r²SCAN-D4//ωB97X-D3(BJ) (ωB97X-V for some structures) gives the gas-phase ligand exchange Co(CH2CHCH2)(CO)3 + AlCl3 → CoCl(CO)3 + Al(CH2CHCH2)Cl2 (remark: not checked against measurements) an enthalpy of the singlet transition state for step 1 of 2 relative to the separated reactants at 298 K of 18.9 kJ/mol.

r²SCAN-D4//ωB97X-D3(BJ) predicts that the gas-phase ligand exchange Rh(acac)3 + BH3 → RhH(acac)2 + BH2OC(CH3)(CHC(CH3)(O)) (acac: acetylacetonate) (remark: not checked against measurements) has an enthalpy of the singlet transition state for step 2 of 2 relative to the separated reactants at 298 K of -12.9 kJ/mol.

PBE0-D3(BJ)//ωB97X-D3(BJ) predicts that the gas-phase reaction Hf(CH3O)3Cp + HOSiH2OSiH2OH → Hf(OSiH2OSiH2OH)(CH3O)3 + CpH (path: direct proton transfer from the second OH; second reactant: a molecular model of a pair of neighbouring silanols; surface modeled: silica) (remark: not checked against measurements) has an enthalpy of the singlet transition state for step 1 of 2 relative to the separated reactants at 298 K of -12.0 kJ/mol.

r²SCAN-D4//ωB97X-D3(BJ) predicts that the vapor-phase conversion of AlF3 and Zn(C2H5)2 into Al(C2H5)F2 and Zn(C2H5)F by exchange of ligands (remark: not checked against measurements; the saddle lies below the separated products; part of the path wasn't followed, so the barrier may be higher) has an enthalpy change from the separated reactants to the singlet activated complex at 298 K of -99.2 kJ/mol.

PBE0-D3(BJ)//ωB97X-D3(BJ) gives the gas-phase oxidative addition of SiH2Cl2 to RhCl(CO) to form Rh(SiH2Cl)Cl2(CO) (remark: the same calculation in ωB97M-V missed its lab check on activation energies; a lower saddle may exist) an enthalpy of the singlet transition state for step 2 of 2 relative to the separated reactants at 298 K of -67.9 kJ/mol.

r²SCAN-D4//ωB97X-D3(BJ) predicts that the gas-phase reaction SiCl3(CH2CH2CH3) + Si(NH2)(OSiH3)3 → SiCl2(NH2)(CH2CH2CH3) + SiCl(OSiH3)3 (second reactant: a molecular model of an amino group on oxide; surface modeled: silicon oxynitride) (remark: not checked against measurements) has an enthalpy of the singlet transition state for step 2 of 2 relative to the separated reactants at 298 K of 44.4 kJ/mol.

r²SCAN-D4//ωB97X-D3(BJ) gives the gas-phase silylation Rh(acac)(cod) + Si2H6 → Rh(SiH3)(cod) + SiH3OC(CH3)(CHC(CH3)(O)) (acac: acetylacetonate, cod: 1,5-cyclooctadiene) (remark: not checked against measurements; a far lower saddle may exist) an enthalpy of the singlet transition state for step 1 of 2 relative to the separated reactants at 298 K of 42.2 kJ/mol.

r²SCAN-D4//ωB97X-D3(BJ) predicts that the gas-phase reaction RuCp2 + Si(NH2)4 → Ru(NH2)Cp + Si(NH2)3(cyclo[CHCHCHCHCH]) (second reactant: a molecular model of an amino group; surface modeled: silicon nitride) (remark: not checked against measurements; another of the model's groups binds in the highest saddle, which may lie too low) has an enthalpy of the singlet transition state for step 1 of 2 relative to the separated reactants at 298 K of 216.4 kJ/mol.

r²SCAN-D4//ωB97X-D3(BJ) gives the gas-phase protolysis Pt(MeCp)(CH3)3 + HCOOH → Pt(HCOO)(MeCp)(CH3)2 + CH4 (remark: the same calculation in ωB97M-V missed its lab check on activation energies) an enthalpy of the singlet transition state for step 1 of 2 relative to the separated reactants at 298 K of 125.8 kJ/mol.

r²SCAN-D4//ωB97X-D3(BJ) predicts that the gas-phase protolysis Mo(CH2CHCH2)Cp(CO)2 + HCl → MoCpCl(CO)2 + CH3CHCH2 (remark: the same calculation in ωB97M-V missed its lab check on activation energies) has an enthalpy of the singlet transition state for step 1 of 2 relative to the separated reactants at 298 K of 68.7 kJ/mol.

r²SCAN-D4//ωB97X-D3(BJ) predicts that the gas-phase reaction SiCl(CH3)3 + Si(NH2)(OSiH3)3 → Si(CH3)3(NHSi(OSiH3)3) + HCl (second reactant: a molecular model of an amino group on oxide; surface modeled: silicon oxynitride) (remark: not checked against measurements) has an enthalpy of the singlet transition state for step 2 of 2 relative to the separated reactants at 298 K of 0.3 kJ/mol.

ωB97M-V//ωB97X-D3(BJ) gives the gas-phase oxidative addition of Si2H6 to NiCl2 to form Ni(SiH3)2Cl2 (remark: this method missed its lab check on activation energies; spin-contaminated; part of the path wasn't followed, so the barrier may be higher) an enthalpy change from the separated reactants to the singlet activated complex at 298 K of 20.4 kJ/mol.

PBE0-D3(BJ)//ωB97X-D3(BJ) gives the vapor-phase conversion of WOF4 and AlH3 into WH(O)F3 and AlH2F by exchange of ligands (remark: not checked against measurements) an enthalpy of the singlet transition state for step 2 of 2 relative to the separated reactants at 298 K of -90.1 kJ/mol.

ωB97M-V//ωB97X-D3(BJ) gives the gas-phase oxidative addition of H2 to MoBr4 to form MoH2Br4 (remark: this method missed its lab check on activation energies; part of the path wasn't followed, so the barrier may be higher) an enthalpy change from the separated reactants to the singlet activated complex at 298 K of 187.0 kJ/mol.

PW6B95-D3(BJ)//ωB97X-D3(BJ) gives the vapor-phase conversion of Nb(CH3O)5 and SiH2Cl2 into Nb(CH3O)4Cl and SiH2ClOCH3 by exchange of ligands (remark: not checked against measurements; a lower saddle may exist) an enthalpy of the singlet transition state for step 2 of 2 relative to the separated reactants at 298 K of -42.7 kJ/mol.

PBE0-D3(BJ)//ωB97X-D3(BJ) predicts that the gas-phase silylation Ir(Me-amd)(CO)2 + SiH4 → Ir(SiH3)(CO)2 + HMe-amd (HMe-amd: N,N'-dimethylacetamidine, Me-amd: N,N'-dimethylacetamidinate) (remark: not checked against measurements) has an enthalpy of the singlet transition state for step 1 of 2 relative to the separated reactants at 298 K of 30.8 kJ/mol.